{"compound": "dissociation of adsorbed CH₂C(CH)N into CHC(CH)N* and H* on Si-terminated CoSi₂(111)", "method": "rev-vdW-DF2", "remark": "not checked against measurements", "ΔE_rxn (species adsorbed separately) [eV]": 0.56}
{"compound": "the reaction Mo((CH3)3CN)(N(CH3)2)* → Mo((CH3)3CN)* + N(CH3)2* on Mo(321)", "method": "rev-vdW-DF2", "remark": "this method puts whole depositions too far uphill; a ligand is bound by another atom than usual", "ΔE_rxn (species adsorbed separately) [eV]": -0.36}
{"compound": "reaction Ru(C2H5)Cp(CO)2* + O* → Ru(C2H5)(CO)2* + cyclo[CH(O)CHCHCHCH]* on Ru(0001)", "method": "RPBE//rev-vdW-DF2", "remark": "this method puts whole depositions too far uphill", "ΔE_rxn (species adsorbed separately) [eV]": 0.08}
{"compound": "clean Cu(111)", "system": "reaction [C5HF6O2]* + Hf(NMe2)4 → NMe2* + [C5HF6O2]Hf(NMe2)3* (Hf(NMe2)4 = tetrakis(dimethylamido)hafnium) at a full inhibitor layer of hexafluoroacetylacetone (enol) (bound by Hhfac → C5HO2F6* + ½ H2; 2.7 per nm²), 1.48 nm² cell", "method": "rev-vdW-DF2//r²SCAN+rVV10", "remark": "not checked against measurements; a surface atom is drawn up, over an unknown barrier", "reaction energy before product desorption, relative to the separated reactants [eV]": 0.19}
{"compound": "otherwise clean silicon(111)-2×2 with adatoms", "system": "reaction H* + H* → H2(g) (recombinative desorption) at an adatom and the nearest rest atom (Si-H and Ge-H), 1.54 nm² cell", "method": "RPBE//r²SCAN+rVV10", "remark": "not checked against measurements", "reaction energy with products at infinite separation [eV]": 0.88, "ΔEr to the adsorbed product state, prior to desorption [eV]": 0.91, "energy of desorption of the gaseous product [eV]": -0.04}
{"compound": "otherwise H-covered Si(001)-2×1", "system": "reaction InCl3(g) → InCl2* + Cl* (dissociative adsorption) at the two atoms of one dimer (bare Si and bare Si), 2.36 nm² cell", "method": "RPBE//r²SCAN+rVV10", "remark": "not checked against measurements", "product energy relative to the isolated reactants [eV]": -2.21}
{"compound": "the reaction SiH2F2* → SiHF2* + H* on Si-terminated MnP-type RhSi(011) (axes b < a < c)", "method": "rev-vdW-DF2", "remark": "not checked against measurements", "ΔE_rxn (species adsorbed separately) [eV]": -0.92}
{"compound": "clean W(110)", "system": "reaction C7H5O* + H2 → benzaldehyde + H* at a full inhibitor layer of benzaldehyde (bound by benzaldehyde → C7H5O* + ½ H2; 2.0 per nm²), 1.48 nm² cell", "method": "optB88-vdW//r²SCAN+rVV10", "remark": "r2SCAN+rVV10 missed its lab check on layers' densities and losses", "reaction energy before product desorption, relative to the separated reactants [eV]": -0.79, "reaction energy to the fully separated products, referenced to the separated reactants [eV]": 3.14, "energy required to desorb the gaseous product [eV]": 3.94}
{"compound": "surface reaction Ni(CH₃N(CH₃)CH₂CHN(CH₃)CH₃)(ads) → Ni(ads) + CH₃N(CH₃)CH₂CHN(CH₃)CH₃(ads) on NiSi₂(111) (Si termination)", "method": "optB88-vdW//rev-vdW-DF2", "remark": "this method puts whole depositions too far uphill", "ΔE_rxn (species adsorbed separately) [eV]": 0.24}
{"compound": "SiFN(CH₃)₂* decomposition to N(CH₃)₂* + SiF* on an Ni-terminated δ-Ni₂Si(100) slab with axes labelled so that b < a < c", "method": "RPBE//rev-vdW-DF2", "remark": "not checked against measurements", "ΔE_rxn (species adsorbed separately) [eV]": 0.39}
{"compound": "COH* → CO* + H* on the Ni/Si-terminated NiSi(010) surface (lattice parameters b < a < c)", "method": "optB88-vdW//rev-vdW-DF2", "remark": "not checked against measurements", "ΔE_rxn (species adsorbed separately) [eV]": -0.78}
{"compound": "amorphous Si3N4 with 4.3 NH2 and 4.3 NH per nm², carrying the product of Mo(PhEt)2 → Mo(PhEt)* + PhEt", "system": "reaction Mo(PhEt)* + H2 → MoH(PhEt·H)*, 1.16 nm² cell", "method": "rev-vdW-DF2//r²SCAN+rVV10", "remark": "not checked against measurements; its edge-sharing tetrahedra may be unusually reactive; one patch of a glass that a learned potential made; other bonds change too; the path runs on past a lower product; the precursor's own reaction is doubtful; the reference surface relaxed to a lower form; the slab has a lower form", "reaction energy before product desorption, relative to the separated reactants [eV]": 0.56}
{"compound": "model native oxide of W: a-WO₃, 4.1 OH nm⁻²", "system": "reaction OH* + H2 → H* + H2O, 1.46 nm² cell", "method": "r²SCAN+rVV10", "remark": "not checked against measurements; one patch of a glass that a learned potential made", "reaction energy to the fully separated products, referenced to the separated reactants [eV]": 1.24}
{"compound": "SiH₃N(C(CH₃)(NCH(CH₃)₂))(CH(CH₃)₂)* → iPr-amd* + SiH₃* on the Co/Si-terminated CoSi(100) surface", "system": "iPr-amd: N,N'-diisopropylacetamidinate", "method": "RPBE//rev-vdW-DF2", "remark": "not checked against measurements", "ΔE_rxn (species adsorbed separately) [eV]": -0.77}
{"compound": "Zn(C₂H₅)–acac bond cleavage in Zn(C₂H₅)(acac)*, leaving Zn(C₂H₅)* and acac*, on Ir(111)", "system": "acac: acetylacetonate", "method": "r²SCAN+rVV10//rev-vdW-DF2", "remark": "this method puts whole depositions too far uphill", "ΔE_rxn (species adsorbed separately) [eV]": 0.41}
{"compound": "the reaction Al(CH3CH(CH2)CH3)F* → Al(CH3CH(CH2)CH3)* + F* on Al-terminated Al3Ti(110)", "method": "r²SCAN+rVV10//rev-vdW-DF2", "remark": "this method puts whole depositions too far uphill", "ΔE_rxn (species adsorbed separately) [eV]": 0.47}